DFT results

According to rev-vdW-DF2, the band of the skeletal bend at N bonded to two C and Hf (mixed with the Hf-N stretch of N bonded to two C and Hf; rock of CH3 bonded to N; one mode per cell) at the reacting site after the step O-H* + HfCp(NMe2)3 → O-Hf(NMe2)3* + CpH on OH-terminated α-cristobalite SiO2(101) with 4.9 single Si-OH groups per nm² (1.6 nm² surface cell) (remark: such values missed their lab check in r2SCAN+rVV10; the product may have lower forms) has a harmonic wavenumber of 502 cm-1.